Calculated properties

According to HSE06 hybrid DFT, SrCoF4 in Cmcm has a net magnetization of 0.50 μB/atom.
According to DFT-LDA, Np2Pt2In in P4/mbm (remark: not the ground state) has a volume per atom of 20.7 Å^3/atom.
At the r²SCAN+SOC level, Mo3Si5Ge in C2 shows a volume per atom of 13.6 Å^3/atom.
At the LDA+U level, Mg3MnO4 in Cmmm (remark: doubtful) shows a hole effective mass (harmonic mean over directions) of 2.432 m_0.
At the r2SCAN meta-GGA level, NiAlSn in I4mm shows a density of electronic states g(E) within roughly 0.2 eV on either side of the Fermi level of 0.491 states/eV per atom and a Fermi-surface average of v_F of 7.408 10⁵ m/s.
At the HSE06 hybrid DFT level, PbBiSe2F in P4/nmm (on the lattice of BaBiSe2F) shows a calculated band-gap energy of 1.24 eV.
According to rSCAN, TaV3Pt4 in Pmm2 has a density of electronic states g(E) within roughly 0.2 eV on either side of the Fermi level of 0.692 states/eV per atom.
At the DFT (PBEsol) level, InAlSbAs in Pmm2 shows a volume per atom of 28.5 Å^3/atom.
According to HSE06 hybrid DFT, Cu2AgAsSeS3 in Cm has a calculated band-gap energy of 0.83 eV.
According to DFT (PBEsol), CoCu3In2 in Cm has a net magnetization of 0.17 μB/atom.
At the MACE-MPA-0 (machine-learned potential) level, TiHf2TaO8 in C222 (remark: not the ground state; without LO-TO splitting) shows a highest Γ-point phonon frequency of 713 cm⁻¹.
According to v2-sregTM, Ge2Si5C in P3m1 has a density of electronic states g(E) within roughly 0.2 eV on either side of the Fermi level of 0.108 states/eV per atom.